Simulation summary

* niobium(IV) selenide (NbSe₂) (space group P6₃/mmc, No. 194): vdW-DF3-opt1 N(E) within ~0.4 eV of EF 0.611 states/eV per atom
* Ta₃CN₂ (space group P-6m2, No. 187), Si_{C} center, 25% Si: r2SCAN unit-cell parameter a 2.966 Å, unit-cell parameter c 17.90 Å, average bond length at the dopant site (6 nearest neighbors) 2.691 Å, relative variation of the volume per atom 3.319 %